At the PBEsol level, HfTi₅C₄ (space group P3m1, trigonal) (under 16 GPa) shows a volume per atom of 11.4 Å3/atom.
According to PBEsol, MgLa₂SiO₆ (space group R-3, rhombohedral) has an electron effective mass of 0.95 m₀.
According to PBEsol, Mn₂FePtNi₈ (space group Cm, monoclinic) (+1.6% (100) biaxial strain, out-of-plane dimension fixed) has a mean nearest-neighbour distance of 2.494 angstrom, a minimum first-shell coordination distance d_min of Pt of 2.518 angstrom and a maximum distance from Pt to its first-shell neighbors of 2.596 angstrom.
According to HISS, Mg3HfTi2Ag6 (space group Cmmm) (+2% uniaxial strain along [100]) has a calculated band gap of 0.00 eV.